Calculated properties

| compound | space group | case | measured | theory | remark | result |
|---|---|---|---|---|---|---|
| wadeite-type HfK2Si3O9 | - | - | - | HSE | - | computed band gap 6.67 eV |
| trigonal CeIn5B6O18 | P-3 | - | - | HSE | - | computed band gap 2.63 eV |
| cubic IrGd4Te3 | I-43m | (1 1 0) slab | - | r²SCAN+rVV10 | - | surface energy 1.00 J/m² |
| trigonal HfSc2MgTe6 | P-31m | element: Te | - | r²SCAN+rVV10 | - | energy of a vacancy of Te in a face 3.39 eV |
| hexagonal NaBC | P63/mmc | H interstitial (H_i) | - | the study of a defect (r²SCAN, against HSE06's band edges) | - | defect's formation energy in mid-gap, under the growth that favours it 2.15 eV |
| Ag9In4 | P-43m | - | density 9.9 g/cm³ (Al4Cu9 type) | r²SCAN | - | density 9.71 g/cm³; energy above competing phases 0 meV/atom; cohesive energy 2.78 eV/atom; states at Fermi level 0.16 per eV per atom |
| HfPt6Sn | P4/mmm | - | - | r²SCAN | - | bulk modulus 232 GPa |
| trigonal Th2CH2 | P-3m1 | - | - | GGA-PBEsol | - | shear modulus 52 GPa; Young's modulus 136 GPa |
| rhombohedral In2Zr3C2 | R-3m | (0001) slab | - | r²SCAN | - | work function 4.36 eV |
| orthorhombic AlPd4Ni | Cmmm | (1 0 0) slab | - | r²SCAN | - | work function 4.82 eV |
| triclinic Sr2BaGe3O9 | P-1 | - | - | r²SCAN | - | volume 15.5 Å³ per atom |
| zinc silicate-II | - | ion: H, by: interstitial, directions: 1 | - | r²SCAN (on a learned potential's structures, which DFT didn't relax again where its forces were small, with any size correction from that potential's own relaxations) | - | migration barrier for interstitial H along the easiest path 0.62 eV |
| monoclinic Hf7Al15MgAsO40 | Pm | - | - | r²SCAN0 | - | energy of formation -3.33 eV per atom |
| Lu2Sc2O4(OH)2Se | R-3m | - | - | vdW-DF-cx | - | energy of formation -2.82 eV per atom |
| GeNb4S4 | I4/mcm | - | - | r²SCAN | - | density 3.72 g/cm³; cohesive energy 5.51 eV/atom; states at Fermi level 0.075 per eV per atom |
| orthorhombic AlCdLiP2 | I212121 | - | - | r²SCAN | - | bulk modulus 71 GPa |
| trigonal PtK2C2 | P-3m1 | - | - | r²SCAN | - | shear modulus 20 GPa; Young's modulus 51 GPa |
| tetragonal SnSi7 | I-42m | - | - | the study of doping limits (r²SCAN+rVV10, against HSE06's band edges) | - | p-type doping limit above the valence-band top -1.38 eV; n-type doping limit below the conduction-band bottom -1.07 eV |
| chalcopyrite LiInTe2 | I-42d | (101) surface | - | r²SCAN | - | surface energy 0.36 J/m² |
| AgScTi2Te6 | P-31m | (0001) surface | - | the study of adsorption in HSE06+D4 (starting from r²SCAN's structures) | - | adsorption energy of H by HSE06+D4 0.84 eV; adsorption energy of CO by HSE06+D4 -0.67 eV; adsorption energy of H less that of CO by HSE06+D4 1.52 eV |
| CdI2-type nickel dioxide | - | - | - | r²SCAN+U | - | density 4.89 g/cm³; energy above competing phases 144 meV/atom |
| monoclinic GaRu2Dy2Si3 | P21/m | neutral vacant Dy site (VDy) | - | r²SCAN | 4f moments left out | change of the net moment by a vacancy 0.00 μB |
| orthorhombic MgK2GeS4 | Fddd | - | - | r²SCAN+rVV10 | - | net moment 0.00 μB per atom |
| tetragonal AlNi2Hf2Sb | I-42d | temperature: 300, doping: 20 | - | r²SCAN with spin-orbit coupling | - | conductivity mass with 10²⁰ electrons per cm³ at 300 K 0.64 mₑ; peak power factor with electrons at 300 K for 10 fs 13.9 μW/(cm K²); peak power factor with electrons at 300 K for 10 fs along the best axis 15.1 μW/(cm K²); conductivity mass with 10²⁰ holes per cm³ at 300 K 1.51 mₑ; peak power factor with holes at 300 K for 10 fs 20.9 μW/(cm K²); peak power factor with holes at 300 K for 10 fs along the best axis 24.8 μW/(cm K²) |
| orthorhombic Nb3LaO9 | P212121 | (0 1 1) slab | - | r²SCAN | perhaps lowered by a distortion | surface energy 1.06 J/m² |
| triclinic WZr6EuO16 | P1 | - | - | PBE0 | the magnetic order is undecided | largest atomic moment 5.87 μB; magnetisation 0.28 T; lead of parallel spins over the best other order 0.0 meV per magnetic atom |
| tetragonal Pt26Sc5Te10 | I4 | - | - | r²SCAN | - | volume 20.4 Å³ per atom |
| triclinic AlCdMg3AgY3K3Se5S7 | P1 | P substituting for S (PS) | - | the study of a defect (r²SCAN+rVV10, against HSE06's band edges, with one trapped carrier's self-interaction removed) | - | defect's formation energy in mid-gap, under the growth that favours it 1.62 eV |
| TaPd4PtAu4 | Cmmm | - | - | r²SCAN | - | shear modulus 48 GPa; Young's modulus 133 GPa |
| tetragonal iron disilicide | P4/mmm | - | density 4.69 g/cm³ (α, pycnometric) | r²SCAN | - | density 5.06 g/cm³; cohesive energy 4.88 eV/atom; states at Fermi level 0.301 per eV per atom |
| cubic CuNi4Zr | F-43m | - | - | r²SCAN, from the Fermi surface | - | mean plasma frequency 3.81 eV |
| triclinic Mo7Mg3O24 | P-1 | - | - | r²SCAN+U | - | energy of formation -2.08 eV per atom |